Task: estimate the LDA result for beta-Ge3N4.
Answer: lowest optical phonon at the zone centre (negative if imaginary) 112.9 cm⁻¹

Task: estimate the PBE result for CuAlTi2O6 (space group #146) (uniaxial strain ε = -3% along [1-100]).
Answer: lowest optical phonon at the zone centre (negative if imaginary) 73.51 cm⁻¹

Task: estimate the PBEsol result for Pb2NI (space group #166).
Answer: lowest optical phonon at the zone centre (negative if imaginary) 41.79 cm⁻¹

Q: What does PBEsol give for TiSiC2 (space group #156)?
A: The lowest optical phonon at the zone centre (negative if imaginary) is 91.56 cm⁻¹, the mean electronic relative permittivity is 12.87 and the long-wavelength refractive index (mean over directions) is 3.587.

Q: What does rev-vdW-DF2 give for ordered W0.5Mo0.5Te2 (space group #187)?
A: The lowest optical phonon at the zone centre (negative if imaginary) is 23.70 cm⁻¹.

Task: estimate the SCAN result for wurtzite BP (space group P63mc) (+1% biaxial strain in the (0001) plane).
Answer: lowest optical phonon at the zone centre (negative if imaginary) 222.0 cm⁻¹

Q: What does PET-MAD-S 1.6 (machine-learned potential) give for Cs2SiS4 (space group C2/m)?
A: The lowest optical phonon at the zone centre (negative if imaginary) is 39.29 cm⁻¹.

Task: estimate the PET-OMat-S (machine-learned potential) result for ScPb2TaO6 (space group #38) (+2% (001) biaxial strain).
Answer: lowest optical phonon at the zone centre (negative if imaginary) 33.87 cm⁻¹

Q: What does GFN1-xTB (tight binding) give for hexagonal-diamond Ge (space group #194)?
A: The lowest optical phonon at the zone centre (negative if imaginary) is 48.71 cm⁻¹.

Task: estimate the PBE result for PbSnSSe (space group #25) (-1.5% (001) biaxial strain).
Answer: lowest optical phonon at the zone centre (negative if imaginary) 42.42 cm⁻¹

Q: What does LDA give for Si2N2O (space group #36) (uniaxial strain ε = +1% along [100])?
A: The lowest optical phonon at the zone centre (negative if imaginary) is 178.6 cm⁻¹.

Task: estimate the CHGNet 0.3.0 (machine-learned potential) result for TiTa (space group #65) (uniaxial strain ε = -1.2% along [100]).
Answer: lowest optical phonon at the zone centre (negative if imaginary) 62.26 cm⁻¹

Task: estimate the PET-OMAD-S (machine-learned potential) result for ordered CdS0.25Se0.5Te0.25 (space group #12).
Answer: lowest optical phonon at the zone centre (negative if imaginary) 31.53 cm⁻¹

Task: estimate the PBE result for HfSe2 (space group #14) (-1% (100) biaxial strain).
Answer: lowest optical phonon at the zone centre (negative if imaginary) 48.99 cm⁻¹

Q: What does SevenNet-l3i5 (machine-learned potential) give for NaBi2NbO6 (space group #99)?
A: The lowest optical phonon at the zone centre (negative if imaginary) is -145.0 cm⁻¹.

Q: What does MACE-MPA-0 (machine-learned potential) give for Zr3N4 (space group #220)?
A: The lowest optical phonon at the zone centre (negative if imaginary) is 70.84 cm⁻¹.

Task: estimate the r2SCAN result for 2H delafossite CuInO2 (+2.4% [11-20]/[0001] shear strain).
Answer: lowest optical phonon at the zone centre (negative if imaginary) 37.71 cm⁻¹

Q: What does PBEsol give for InBeN (space group P21/c)?
A: The lowest optical phonon at the zone centre (negative if imaginary) is 48.89 cm⁻¹.

Task: estimate the EAM (force field) result for Cu2Al3 (space group #164) (+1.6% (0001) biaxial strain).
Answer: lowest optical phonon at the zone centre (negative if imaginary) 104.7 cm⁻¹

Q: What does MACE-MPA-0 (machine-learned potential) give for In2NAs (space group #31) (+3.6% (001) biaxial strain)?
A: The lowest optical phonon at the zone centre (negative if imaginary) is 46.06 cm⁻¹.

Task: estimate the PET-OMat-S (machine-learned potential) result for ordered Ta0.5Nb0.5As (space group #44) (-0.5% (001) biaxial strain).
Answer: lowest optical phonon at the zone centre (negative if imaginary) 131.3 cm⁻¹

Task: estimate the PBEsol result for ordered Sn0.5Si0.5C (space group #186) (constrained to the PbSiC2 lattice).
Answer: lowest optical phonon at the zone centre (negative if imaginary) 82.15 cm⁻¹

Q: What does CHGNet 0.3.0 (machine-learned potential) give for cubic LaAlO3 (space group #221) (+2.4% (001) biaxial strain)?
A: The lowest optical phonon at the zone centre (negative if imaginary) is -72.46 cm⁻¹.

Task: estimate the MACE-MPA-0 (machine-learned potential) result for Zn4Bi2S (space group #123).
Answer: lowest optical phonon at the zone centre (negative if imaginary) -136.0 cm⁻¹